formula & space group & method & result \\
\hline
La$_{8}$RhZn$_{2}$ & C2/m & DFT-r2SCAN & unscreened plasma energy of free electrons 2.29 eV; least unscreened plasma energy over polarisations 2.03 eV; lowest plasmon 10.60 eV; plasmonic quality −ε1/ε2 at 633 nm 0.43; sunlight absorbed by an opaque piece 35 %; daylight through a 10 nm film 20 % \\
Ba$_{2}$AuGaTe$_{5}$ & Cmc2$_{1}$ & r2SCAN+rVV10 & nearest neighbours (Ga–Te) 2.61 Å; nearest neighbours (Au–Te) 2.84 Å; nearest neighbours (Te–Te) 2.94 Å; nearest neighbours (Ba–Te) 3.43 Å \\
Sc$_{5}$PS$_{5}$ & C2/m & DFT-r2SCAN & states at the Fermi level per eV per atom of its element (Sc 3d) 0.57; states at the Fermi level per eV per atom of its element (P 3p) 0.055; states at the Fermi level per eV per atom of its element (S 3p) 0.047 \\
Sr$_{4}$Sn$_{2}$N & I4$_{1}$/amd & DFT-r2SCAN & volume 29.5 Å³/atom \\
TbRu2CP & Cmcm & DFT-r2SCAN & field gradient Vzz (P) 0.86 ×10²¹ V/m²; field gradient's asymmetry (P) 0.40 \\
Cs$_{3}$GdV$_{2}$O$_{8}$ & P$\bar{3}$m1 & DFT-r2SCAN & Curie Weiss temperature -1.4 K \\
K3TeCl & P21/m & r2SCAN+rVV10 shifted to the HSE06 gap & theoretical onset above band gap 0.27 eV; onset of direct absorption at 10 per μm 3.56 eV; direct absorption at 589 nm 0.00 per μm; efficiency of an ideal solar cell 0.5 μm thick by direct absorption 10.5 % \\
Ca3Zn2In4 & C2/m & DFT-r2SCAN & colour CIELAB (L*) 83; colour CIELAB (a*) 2; colour CIELAB (b*) 7; colour CIELAB (C*) 8 \\
BaNiIn$_{2}$ & Cmcm & DFT-r2SCAN & nearest neighbours (Ni–In) 2.67 Å; nearest neighbours (Ba–Ni) 3.23 Å \\
SrY5In6 & Immm & DFT-r2SCAN & unscreened plasma energy of free electrons 3.50 eV; lowest plasmon 12.15 eV; plasmonic quality −ε1/ε2 at 633 nm 0.03; sunlight absorbed by an opaque piece 41 %; daylight through a 10 nm film 17 %; width of hyperbolic range 0.00 eV \\
Ba$_{3}$Mg$_{20}$In$_{14}$ & Pm$\bar{3}$m & DFT-r2SCAN & volume 25.1 Å³/atom \\
ScNi$_{2}$IrB & P4/mmm & DFT-r2SCAN & log moment slope with log volume 3.95; hydrostatic bulk modulus 195 GPa \\
Nb2W3B2 & C2/m & DFT-r2SCAN & plasma frequency 3.70 eV; rms Fermi velocity 4.55 ×10⁵ m/s; resistivity times mean free path 18.1 ×10⁻¹⁶ Ω m²; lowest plasma frequency 3.49 eV; highest plasma frequency 4.04 eV; resistivity times mean free path along best axis 15.8 ×10⁻¹⁶ Ω m² \\
Ac$_{2}$Fe$_{2}$Si$_{2}$C & C2/m & DFT-r2SCAN & field gradient Vzz (Ac) 10.6 ×10²¹ V/m²; field gradient's asymmetry (Ac) 0.42; field gradient Vzz (Fe) -3.05 ×10²¹ V/m²; field gradient's asymmetry (Fe) 0.49; field gradient Vzz (Si) 3.09 ×10²¹ V/m²; field gradient's asymmetry (Si) 0.91 \\
CsNaAgBr$_{3}$ & P2$_{1}$/m & r2SCAN+rVV10 & mean Bader charge (Cs) 0.84 e; mean Bader charge (Na) 0.87 e; mean Bader charge (Ag) 0.43 e; mean Bader charge (Br) -0.71 e \\
AgCl$_{4}$F & C2/c & r2SCAN+rVV10 & energy of formation -0.45 eV/atom \\